| compound | space group | case | theory | result | measured |
|---|---|---|---|---|---|
| Sn₃Co₂Te₃ | R-3, no. 148 | temperature: 300 | Boltzmann equation in PET-MAD, on a structure that the potential relaxed and DFT didn't | mean lattice thermal conductivity κL at 300 K (BTE, machine learning potential) 6.34 W m-1 K-1; lattice contribution to the thermal conductivity at 300 K, maximum over all directions (Boltzmann transport, machine-learnt potential) 6.67 W m-1 K-1; min. principal κL (300 K, BTE, MLIP) 6.17 W m-1 K-1; κL,max/κL,min at 300 K (MLIP, BTE) 1.08; directionally averaged lattice thermal conductivity κL of the isotopically pure crystal at 300 K from the phonon BTE with an ML potential 6.55 W m-1 K-1; average fractional linewidth Γ/ω at T = 300 K from the phonon BTE with an ML potential 0.5 % | CoSn1.5Te1.5 (alloy, ternary skutterudite, rhombohedral, R-3): thermal conductivity = 0.6 W/(m K) (300 K) |
| perovskite BaZrS3 | Pnma | - | HSE | calculated electronic band gap 1.82 eV | band gap = 1.73 eV (perovskite, direct, UV-Vis and photoluminescence) |